Calculated properties

crystal; symmetry; case; functional; remark; result
CoNiSi2(010); Pmc21, #26; 11.5-Å-thick slab; PBEsol; -; "average distance from each atom to its closest neighbor 2.235 Å; film thickness measured between the outermost atomic centers 10.54 Å; closest atom–atom distance 2.190 Å"
Ge3C(10-10); P63mc, #186; 12.5-Å-thick slab; PBEsol; -; D(E) averaged from about 0.2 eV below to about 0.2 eV above EF 0.250 states/eV per atom
LaTiTaO6; P312; -; MACE-MPA-0 (machine-learned potential); -; V/N 13.8 Å³/atom
Ba2ZrTiO6; Fm-3m, #225; -; PBEsol; -; "a 8.146 Å; density 6.264 g/cm3; average distance from each atom to its closest neighbor 2.170 Å; mean nearest-neighbour (NN) distance of barium for a coordination number of 12 2.881 Å"
ordered In0.25Al0.75(110); Pmmm, #47; 9.6-Å-thick slab; LDA; doubtful; D(E) averaged from about 0.2 eV below to about 0.2 eV above EF 0.330 states/eV per atom
Be3Ni(100); I4/mmm, #139; 6.3-Å-thick slab; PET-OMat-S (machine-learned potential); -; surface formation energy 2.33 J/m2
In3Ga2Te3Se2; C2/m, #12; -; MACE-MPA-0 (machine-learned potential); -; V/N 27.2 Å³/atom
HfTaSe3Te; Pm; Y substituting for Hf (next to 6 Se), 12.5% Y; r2SCAN+D3(BJ); -; average distance from the dopant site to its 6 nearest neighbors 2.792 Å
ordered In0.5Ga0.5S; P-3m1, #164; ε_biaxial = +0.75%, strain plane (0001); PBE+D3(BJ); -; "a 3.751 Å; c-axis lattice parameter 15.80 Å"
La2SnS5(100); Pbam, #55; 4.0-Å-thick slab; PBE; -; ionisation energy 6.24 eV
ordered Sn0.2Si0.8C; I-4m2, #119; N_C center (site 3 of 3), 1 in every 25 substituted; PET-OMat-S+D3(BJ) (machine-learned potential); -; ΔE_sub -1.41 eV
Fe3Co3Si2; R3m, #160; -; PBEsol; -; "a 3.919 Å; c-axis lattice parameter 19.21 Å"
NbSiC2; R3m; Al substituting for Si, 14.3% Al; PBEsol; -; D(E) averaged from about 0.4 eV below to about 0.4 eV above EF 0.373 states/eV per atom
Y4Ga3AlN8; Pm; -; HSE06; -; theoretical bandgap 2.11 eV
Ba2CuHgS4; P4/mmm, #123; V_Hg^0 center, calculated in a cell of 32 atoms; PBEsol+D3(BJ); doubtful; D(E) averaged from about 0.4 eV below to about 0.4 eV above EF 0.320 states/eV per atom
Hf2Sn6PS15; Cm, #8; two widely spaced dopants; SevenNet-l3i5+D3(BJ) (machine-learned potential); -; pair interaction energy (negative = attractive) 0.271 eV